Computed values

Task: estimate the an optimally tuned hybrid (PBE-based) result for LuBr3 (#148).
Answer: tuned share of exact exchange at short range 44.9 % and spread of the Wannier function that it's tuned on 1.76 Å²

Q: What does an optimally tuned hybrid (PBE-based) give for Cs2MgHgF6 (Fm-3m)?
A: The tuned share of exact exchange at short range is 39.9 % and the spread of the Wannier function that it's tuned on is 0.60 Å².

Q: What does an optimally tuned hybrid (PBE-based) give for NbTlO3 (#46)?
A: The tuned share of exact exchange at short range is 19.8 % and the spread of the Wannier function that it's tuned on is 1.29 Å².

Task: estimate the an optimally tuned hybrid (PBE-based) result for CdBiO2I (#11).
Answer: tuned share of exact exchange at short range 38.8 % and spread of the Wannier function that it's tuned on 2.44 Å²

Q: What does an optimally tuned hybrid (PBE-based) give for BaLiAsP6 (#11)?
A: The tuned share of exact exchange at short range is 27.2 % and the spread of the Wannier function that it's tuned on is 3.58 Å².

Q: What does an optimally tuned hybrid (PBE-based) give for minium (Pb3O4)?
A: The tuned share of exact exchange at short range is 19.6 % and the spread of the Wannier function that it's tuned on is 4.24 Å².

Q: What does an optimally tuned hybrid (PBE-based) give for rocksalt CaSe?
A: The tuned share of exact exchange at short range is 39.6 % and the spread of the Wannier function that it's tuned on is 2.35 Å².

Task: estimate the an optimally tuned hybrid (PBE-based) result for BaPb2F6 (P-6).
Answer: tuned share of exact exchange at short range 37.2 % and spread of the Wannier function that it's tuned on 1.13 Å²

Task: estimate the an optimally tuned hybrid (PBE-based) result for SrMgF4 (Cmc21).
Answer: tuned share of exact exchange at short range 45.7 % and spread of the Wannier function that it's tuned on 0.61 Å²

Task: estimate the an optimally tuned hybrid (PBE-based) result for BiNa2KF6 (#31).
Answer: tuned share of exact exchange at short range 40.8 % and spread of the Wannier function that it's tuned on 0.63 Å²

Q: What does an optimally tuned hybrid (PBE-based) give for Cd2BiI7 (#5)?
A: The tuned share of exact exchange at short range is 39.2 % and the spread of the Wannier function that it's tuned on is 2.25 Å².

Task: estimate the an optimally tuned hybrid (PBE-based) result for Tl4SiS4 (#9).
Answer: tuned share of exact exchange at short range 24.9 % and spread of the Wannier function that it's tuned on 2.45 Å²